compound, symmetry, system, functional, remark, substitutional energy [eV]
barium hafnium titanium oxide (Ba3HfTi2O9), P-3m1, "Ni atom occupying a Ti lattice site (Ni_Ti), 1-in-4 replacement", r2SCAN-L, doubtful: it includes the strain energy of another functional's geometry, 8.20
intermetallic Mg3Rh3Bi, R-3m, "Au atom occupying a Bi lattice site (Au_Bi), 1-in-4 replacement", r2SCAN+rVV10, doubtful: it includes the strain energy of another functional's geometry, -0.27
Cu2CdGeS3Se, Cm, "Na atom occupying a Cd lattice site (Na_Cd), 1-in-4 replacement", PBEsol, -, -0.39
strontium bismuth antimonide (Sr4Bi2Sb), I-42d, "Si atom occupying a Sb lattice site (Si_Sb), 1-in-4 replacement", PET-OMAD-S (machine-learned potential), -, 2.37